vdW-DF2 predicts that BiSeCl in P2$_{1}$/m, no. 11 has a photon energy at which the absorption coefficient reaches 10 μm⁻¹ of 2.208 eV, a R(589 nm) of 35.39 %, an optical constant n at 589 nm of 3.907, a k (589 nm) of 0.332, an optical constant n at 193 nm of 0.338 and a k (193 nm) of 0.707.

r2SCAN meta-GGA gives Cd$_{3}$MgSeTe$_{3}$ in P3m1, no. 156 (-3.6% biaxial (0001) strain at constant perpendicular cell length) a photon energy at which the absorption coefficient reaches 10 μm⁻¹ of 3.017 eV, a R(589 nm) of 22.60 %, an optical constant n at 589 nm of 2.808, a k (589 nm) of 0.111, an optical constant n at 193 nm of 1.803 and a k (193 nm) of 2.157.

DFT (PBEsol) gives K2NiF4-type Ca$_{2}$GeO$_{4}$ (+1.5% biaxial (100) strain at constant perpendicular cell length) a photon energy at which the absorption coefficient reaches 10 μm⁻¹ of 4.411 eV, a R(589 nm) of 12.50 %, an optical constant n at 589 nm of 2.094, a k (589 nm) of 0.000, an optical constant n at 193 nm of 2.362 and a k (193 nm) of 0.968.

r2SCAN meta-GGA gives IrAsS in Pmn2$_{1}$, no. 31 a photon energy at which the absorption coefficient reaches 10 μm⁻¹ of 2.161 eV, a R(589 nm) of 41.99 %, an optical constant n at 589 nm of 4.652, a k (589 nm) of 0.364, an optical constant n at 193 nm of 1.835 and a k (193 nm) of 2.352.

TM predicts that MgSb$_{4}$O$_{8}$ in P$\bar{1}$, no. 2 has a photon energy at which the absorption coefficient reaches 10 μm⁻¹ of 2.352 eV, a R(589 nm) of 25.18 %, an optical constant n at 589 nm of 3.010, a k (589 nm) of 0.098, an optical constant n at 193 nm of 1.659 and a k (193 nm) of 1.363.

B3LYP predicts that Mg$_{2}$Ge$_{5}$ZnO$_{8}$ in P4mm, no. 99 (P = 2 GPa) has a photon energy at which the absorption coefficient reaches 10 μm⁻¹ of 4.183 eV, a R(589 nm) of 15.73 %, an optical constant n at 589 nm of 2.315, a k (589 nm) of 0.000, an optical constant n at 193 nm of 2.480 and a k (193 nm) of 1.354.

HSE06+D3(BJ) gives P4Se2S3 in C2/c (on the lattice of As4Se2S3) a photon energy at which the absorption coefficient reaches 10 μm⁻¹ of 2.141 eV, a R(589 nm) of 30.71 %, an optical constant n at 589 nm of 3.450, an optical constant n at 193 nm of 2.295 and a k (193 nm) of 1.476.

r2SCANh gives BiSF in P3m1, no. 156 a photon energy at which the absorption coefficient reaches 10 μm⁻¹ of 3.243 eV, a R(589 nm) of 24.47 %, an optical constant n at 589 nm of 2.958, a k (589 nm) of 0.003, an optical constant n at 193 nm of 2.143 and a k (193 nm) of 2.318.

HSE06 hybrid DFT gives KCsSF$_{6}$ in P312, no. 149 a photon energy at which the absorption coefficient reaches 10 μm⁻¹ of 5.363 eV, a R(589 nm) of 4.051 %, an optical constant n at 589 nm of 1.504, a k (589 nm) of 0.000, an optical constant n at 193 nm of 0.891 and a k (193 nm) of 0.004.

r2SCAN meta-GGA predicts that SnSeTe in I212121 has a photon energy at which the absorption coefficient reaches 10 μm⁻¹ of 1.859 eV, a R(589 nm) of 36.51 %, an optical constant n at 589 nm of 3.504, a k (589 nm) of 1.337, an optical constant n at 193 nm of 1.503 and a k (193 nm) of 1.776.

TASK gives RhAuO$_{2}$ in R$\bar{3}$m, no. 166 ([1$\bar{1}$00]–[0001] shear strain: +5.4%) a photon energy at which the absorption coefficient reaches 10 μm⁻¹ of 1.651 eV, a R(589 nm) of 39.22 %, an optical constant n at 589 nm of 3.665, a k (589 nm) of 1.536, an optical constant n at 193 nm of 1.697 and a k (193 nm) of 1.185.

HSE06 hybrid DFT predicts that ZnCu$_{2}$SiTe$_{4}$ in Fmm2, no. 42 has a photon energy at which the absorption coefficient reaches 10 μm⁻¹ of 1.903 eV, a R(589 nm) of 32.80 %, an optical constant n at 589 nm of 3.532, a k (589 nm) of 0.696, an optical constant n at 193 nm of 2.050 and a k (193 nm) of 2.287.